Ti2TaCo3 (space group P4/mmm, No. 123), magnesium dopant on a titanium site, sublattice concentration 1/8
functional: PET-OMat-S (machine-learned potential)
energy of substitution: 0.65 eV

Pt5Ni(0 1 0) slab (space group Cmmm, No. 65), film thickness 17.4 Å
functional: optB86b-vdW
magnetization M: 0.22 μB/atom

Hf3CoNi2Al3 (space group P-62m, No. 189)
functional: SevenNet-0 (machine-learned potential)
G_H: 14.45 GPa
E_VRH: 41.78 GPa
single-crystal elastic constant C11: 156.8 GPa
single-crystal elastic constant C12: 128.7 GPa
single-crystal elastic constant C13: 127.4 GPa
single-crystal elastic constant C33: 124.4 GPa

CoPt2Ni4 (space group R3m, No. 160)
functional: r2SCAN
magnetization M: 0.82 μB/atom

Hf3C2O(1 0 0) slab (space group C2/m, No. 12), film thickness 4.9 Å
functional: r2SCAN
surface energy per unit area: 2.82 J m-2

Cd2Hg3Se2TeS2 (space group Pm, No. 6)
functional: PBEsol
crystallographic density D_x: 6.889 g cm⁻³
average nearest-neighbor distance: 2.595 angstrom
unit-cell parameter a: 7.472 angstrom
cell length b: 4.308 angstrom
cell parameter along the c axis: 17.79 angstrom
β angle of the conventional unit cell: 98.01 degrees

W4Mo (space group I4/m, No. 87)
functional: r2SCAN
unit-cell parameter a: 7.078 angstrom
cell parameter along the c axis: 3.165 angstrom
crystallographic density D_x: 17.41 g cm⁻³
average nearest-neighbor distance: 2.740 angstrom
smallest interatomic separation: 2.740 angstrom

MnFeCoPd (space group P4mm, No. 99)
functional: r2SCAN
remark: doubtful: it relaxed to a cell whose proportions differ from the given one's by over 8%
ΔH_f: -0.10 eV/atom

Ca4AuSnN2(0 1 0) slab (space group Amm2, No. 38), film thickness 8.7 Å
functional: BEEF-vdW
remark: doubtful: it includes the strain energy of another functional's geometry
surface energy per unit area: 1.05 J m-2

ZrNiSi (space group P4/nmm)
functional: r2SCAN
cell volume per atom: 15.1 Å³ per atom

BaCdOS (space group P63mc, No. 186)
functional: HSE06
calculated E_gap: 3.04 eV

Ti2IrNiCu2Al2 (space group P-4m2), Zn substituting for Cu (site 1 of 2), 1 in 8
functional: PBEsol
energy of substitution: 0.13 eV

SrAu2SnS4 (space group I222)
functional: HSE03
calculated E_gap: 1.66 eV

molybdenum(IV) bromide (MoBr4) (space group C2/m, No. 12)
functional: MS2
magnetization M: 0.20 μB/atom

CsKIn2I4 (space group P2/m, No. 10), neutral vacancy on the indium sublattice (site 1 of 2), supercell size: 32 atoms
functional: r²SCAN+rVV10
net spin magnetic moment per cell: 0.998 Bohr magnetons
largest local magnetic moment (spin contribution): 0.087 Bohr magnetons

Sc2InN3(1 0 0) slab (space group P4/nmm, No. 129), film thickness 6.4 Å
functional: r2SCAN
E_vac − E_CBM: 3.46 eV

In3AlAsSb3 (space group P3m1, No. 156), tin dopant on an aluminum site, sublattice concentration 1/4
functional: LDA
DOS near E_F (about ±0.4 eV): 0.111 states/eV per atom

zirconium(IV) selenide (ZrSe2) (space group R-3m, No. 166)
functional: HSE06+D3
electron effective mass m*: 0.42 mₑ

NaErCl4 (space group P2/c)
functional: TASK
calculated E_gap: 2.18 eV

Sc3PtNi2(1 1 0) slab (space group P4/mmm, No. 123), film thickness 9.0 Å
functional: HSE06
calculated E_gap: 0.00 eV

Cs2MoOBr5(1 0 0) slab (space group I4mm, No. 107), film thickness 7.5 Å
functional: HSE06
E_vac − E_CBM: 4.11 eV

Ga2Al2PAs3 (space group Fmm2), neutral As interstitial, 40-atom cell
functional: r2SCAN
largest atomic shift in the host crystal: 1.159 angstrom

YAg8 (space group I4/mmm), (110) surface, 12.4 Å film
functional: HSE06
DOS near E_F (about ±0.2 eV): 0.376 states/eV per atom

CaYAgCu (space group F-43m, No. 216), lead dopant on a silver site, sublattice concentration 1/8
functional: PBEsol
remark: doubtful
energy of substitution: -0.66 eV

BaRhCu2(11-20) slab (space group R-3m, No. 166), film thickness 8.5 Å
functional: r2SCAN
surface energy per unit area: 1.11 J m-2

CdHgZnS3 (space group P21)
functional: PBEsol
hole effective mass (harmonic mean over directions): 0.255 mₑ
G_H: 21.28 GPa
E_VRH: 57.65 GPa
isotropic Poisson ratio (VRH): 0.355
longitudinal sound velocity v_l (polycrystalline): 4.057 km s⁻¹

La4AgIn (space group P4/mmm, No. 123)
functional: HSEsol
DOS near E_F (about ±0.2 eV): 0.944 states/eV per atom

β-boric oxide(0 1 0) slab (space group Cmc21, No. 36), film thickness 4.6 Å
functional: PBEsol
calculated minimum direct band gap: 6.236 eV

Ge3SiC(0 1 0) slab (space group Cm, No. 8), film thickness 7.3 Å
functional: optB88-vdW
IP: 4.93 eV

La2Cu3PtGe4 (space group P-4m2)
functional: r²SCAN+D3(BJ)
DOS near E_F (about ±0.4 eV): 0.398 states/eV per atom

ScAgH4Cr2O10 (space group P-1, No. 2), neutral vacancy on the oxygen sublattice (site 3 of 5), supercell size: 36 atoms
functional: N12-SX
remark: doubtful
calculated largest E_g near the Fermi energy: 2.027 eV

wolframite-type gallium orthotantalate(0 1 0) slab (space group P2/c, No. 13), film thickness 5.6 Å
functional: HSE06
remark: doubtful: the cells may differ in a second way, such as a distortion that only some of them made, so their differences needn't come from the stated change
calculated minimum direct band gap: 5.480 eV